Simulation summary

PET-OMAD-S (machine-learned potential) run on Ir2 Mo5 V1 Zr4 in Amm2 finished: ΔH_f = -0.38 eV/atom